DFT results

When the reaction SiHCl3(g) → SiHCl2* + Cl* (dissociative adsorption; the two halves go to the two atoms of one dimer) at whichever two nearby dimer atoms give the lowest path (bare Si and bare Si) on clean Si(001)-(2×1) surface, ε_xx = ε_yy = +1.5% (A = 2.44 nm² per surface cell) is calculated with r2SCAN+rVV10, the Si-Si bond length of the newly formed bond in the product is 2.33 angstrom and the new Cl-Si bond length in the product is 2.08 angstrom.